{"formula": "bare (100) face of TiN", "case": "surface Ti atom (bonded to 5 N, and to Cl of the adsorbate; 0.1 Å below the adsorbate-free surface's top heavy atom; one of 4 alike) beside intact adsorbed SiCl4, at a coverage of 0.86/nm²", "xc": "PBEsol ΔSCF on r2SCAN+rVV10 geometries", "remark": "its lab check passed, but had no case like this; at best metastable, as a reacted form is lower", "Ti 2p3/2 relative binding energy (substrate line set to zero) [eV]": 0.01}